Computed values

compound; system; functional; remark; result
F occupying the oxygen site in a-InGaZnO4 cooled from the melt at 3 K/ps; O site, original bond lengths Ga–O 1.85 Å, Zn–O 1.96 Å, In–O 2.16 and 2.38 Å, EF at the CBM, referenced to ½F2 and ½O2; HSE06 (relaxed in HSE06); "a learned potential made the glass; not checked against measurements; one site in one model"; formation energy (charge +1) 0.00 eV
polar orthorhombic (Pca21) HfO2 with Y on 6.25% of the cation sites and compensating vacancies on 1.56% of the O sites; (111) layer strained biaxially by +1%, random alloy modelled by a single Hf30Y2O63 SQS, no domain walls, long axis as 1 and polarization direction as 3, fluorite taken as the nonpolar reference; r2SCAN+rVV10; not checked against measurements; "elastic constant C11 355 GPa; elastic constant C22 390 GPa; elastic constant C33 387 GPa; elastic constant C23 123 GPa; elastic constant C13 103 GPa; elastic constant C12 135 GPa"
(0001) surface of β-Si3N4 with NH2 and NH coverages of 6.0 and 6.0 nm⁻²; adsorbed product of the step N-H* + GaMe3 → N-GaMe2* + CH4, areal coverage of 0.67 per square nanometer; r2SCAN on r2SCAN+rVV10 geometries; the product may have lower forms; shift of the vacuum level by the adsorbate (relative to the adsorbate-free surface) 0.11 eV
Pd in place of one Ru atom 1.3 Å below the Al-terminated RuAl(100) surface; -; r2SCAN+rVV10 on rescaled rev-vdW-DF2 geometries; the same calculation in rev-vdW-DF2 missed its lab check on pure metals; "substitution energy (Pd taken from solid Pd, Ru returned to solid Ru) -0.51 eV; segregation energy (from the like site 4.3 Å deep, negative if this site is favored) 0.50 eV"